{"formula": "iron silicide Fe5Si", "sg": "Cmmm, orthorhombic", "xc": "r2SCAN", "formation energy [eV/atom]": -0.12}
{"formula": "Ba2TaO3N", "sg": "Immm", "xc": "r²SCAN shifted to the HSE06 gap", "calculated onset above band gap [eV]": 0.02, "onset of direct absorption at 10 per μm [eV]": 3.57, "direct absorption at 589 nm [per μm]": 1.5, "efficiency of an ideal solar cell 0.5 μm thick by direct absorption [%]": 20.2}